| Formula | Space group | Case | Method | Remark | Result |
|---|---|---|---|---|---|
| (001)-oriented SrRuO3/P4mm-BaTiO3/SrRuO3 heterostructure with RuO2-terminated electrodes under short-circuit boundary conditions | - | 17 cation planes thick, ending in BaO, cubic perovskite SrRuO3 strained to fit the film, abrupt single-domain model, with Pb in place of all the outermost cations at its top interface, polarized toward the top interface, planes counted from the interface that the polarization points away from | r²SCAN+rVV10 | not checked against measurements | layer-averaged cation Bader charge (cation layer 7) 1.56 e; layer-averaged cation Bader charge (cation layer 8) 2.30 e; layer-averaged cation Bader charge (cation layer 9) 1.56 e; layer-averaged cation Bader charge (cation layer 10) 2.30 e; layer-averaged cation Bader charge (cation layer 11) 1.56 e; layer-averaged cation Bader charge (cation layer 12) 2.30 e |
| trigonal Pt2Al3 | P-3m1, No. 164 | single-crystalline, specularity parameter p = 0, average over crystal orientations | RPBE + a Boltzmann size-effect model | not checked against measurements; its bulk resistivity comes from a calculation that missed its lab check | resistivity at 295 K for a film thickness of 5 nm 24.1 micro-ohm cm; resistivity at 295 K for a film thickness of 10 nm 16.4 micro-ohm cm; resistivity at 295 K for a film thickness of 20 nm 12.1 micro-ohm cm; resistivity at 295 K for a film thickness of 50 nm 9.19 micro-ohm cm |
| (110)-twinned MnP-type NiSi with Si replaced by Mn at the twin boundary | - | 1.47 at/nm² of solute | r2SCAN | not checked against measurements | ΔE_seg, most stable site, referenced to the like site in bulk NiSi (negative for binding) -0.71 eV |
| α-aluminum(III) oxide | - | iron atom occupying an aluminum lattice site, ground-state configuration in each charge state | HSE06 | the supercell may bias an open shell's anisotropy; not checked against measurements | formation energy relative to the unstrained crystal at -1.5% hydrostatic volume strain, defect charge 0 104 meV; formation energy relative to the unstrained crystal at +1.5% hydrostatic volume strain, defect charge 0 -100 meV; formation energy at -2% (001) biaxial strain relative to the unstrained crystal, q = 0 235 meV; formation energy at +2% (001) biaxial strain relative to the unstrained crystal, q = 0 -226 meV; change in defect formation energy at -1% strain under uniaxial stress along [100] for charge state 0, most favorable orientation 40 meV; change in defect formation energy at +1% strain under uniaxial stress along [100] for charge state 0, most favorable orientation -41 meV |
| an isolated pair of neutral S and Te atoms | - | lowest electronic state found | scalar-relativistic r²SCAN | - | energy of the HOMO with the atoms 1.3 Å apart -4.00 eV; energy of the HOMO with the atoms 1.4 Å apart -4.15 eV; energy of the HOMO with the atoms 1.5 Å apart -4.33 eV; energy of the HOMO with the atoms 1.6 Å apart -4.55 eV; energy of the HOMO with the atoms 1.8 Å apart -5.01 eV; energy of the HOMO with the atoms 2 Å apart -5.45 eV |
| PhSH adsorbed on β-Si3N4(0001) with 6.0 NH2 and 6.0 NH per nm² | - | coverage 0.67 per nm², intact | ωB97M-V//r²SCAN+rVV10 | not checked against measurements | E_slab+ads − E_slab − E_ads,free -0.58 eV |
| amorphous In-Zn oxide (In:Zn = 2:1) | - | O atom (bonded to 3 In and 1 Zn; 3.28 Å from the defect) at interstitial H (charge +1; as a hydroxyl; nearest metals In at 2.6 Å, Zn at 2.6 Å, In at 2.7 Å, In at 3.1 Å and In at 3.2 Å) | LAK on r²SCAN geometries | such values missed their lab check; a learned potential made the glass; includes a lasting rearrangement of the glass | electric quadrupole coupling constant C_Q of the O-17 nucleus 3.05 MHz |
| AlClI* → AlI* + Cl* on Al/Ir-terminated IrAl(110) | - | - | optB88-vdW//rev-vdW-DF2 | this method puts whole depositions too far uphill | reaction energy relative to isolated adsorbed species, without coadsorbate interactions 0.32 eV |
| the reaction cyclo[CH(SiCl2)CHCHCHCH]* → cyclo[CH(SiCl)CHCHCHCH]* + Cl* on Si-terminated TaSi2(10-12) | - | - | r²SCAN+rVV10//rev-vdW-DF2 | not checked against measurements | reaction energy relative to isolated adsorbed species, without coadsorbate interactions -0.22 eV |
| the aqueous cleavage of the Al-O bond of Al(OH)F(H2O)-OAl(OH)2(H2O) (a cluster model of Al2O3) by OH⁻ | - | 3 further explicit waters, etchant at 1 mol/L, hydrolysis | LC-ωPBE-D3(BJ)/SMD//B3LYP-D4 | this method missed its lab check; includes the metal's uptake of water; the metal may hold too few waters; forms with a further bridge, which can be much lower, were left out | ΔG(separated reactants → reactant complex) at 25 °C -59.3 kJ/mol; Gibbs energy of activation Δ‡G from separated reactants (aluminum–oxygen bond cleavage, T = 25 °C) -28.1 kJ/mol; G_rel of the product complex (25 °C, reference: infinitely separated reactants) -47.6 kJ/mol |
| amorphous SiO2 with 4.1 OH/nm² | - | reaction MoCl5 → MoCl4* + Cl*, surface cell area 1.45 nm² | rev-vdW-DF2//r²SCAN+rVV10 | not checked against measurements; one patch of a glass that a learned potential made; the slab has a lower form | E(adsorbed products) − E(separated reactants) -0.88 eV |
| Re_Pt point defect in suspended monolayer 1T-PtSe2 | - | - | rev-vdW-DF2 | a lower bound, as the guest's own compounds aren't counted; not checked against measurements | defect formation energy in the neutral charge state, Pt-rich limit, hcp Re reference 1.74 eV; defect formation energy in the neutral charge state, Se-rich limit, hcp Re reference 0.86 eV |